With r2SCAN meta-GGA, we obtain for KBC in P6_3/mmc a harmonic average of the effective mass of holes over crystal directions of 0.530 m_0.

Calculations on potassium rubidium gallium telluride (KRbGa2Te4) in I422 with r2SCAN meta-GGA yield a harmonic average of the effective mass of holes over crystal directions of 0.641 m_0, a max. Γ phonon freq. (computed cell) of 225.9 cm⁻¹ and an alloy formation enthalpy from the I4/mcm parent compounds RbGaTe2 and KGaTe2 of 2.394 meV per atom.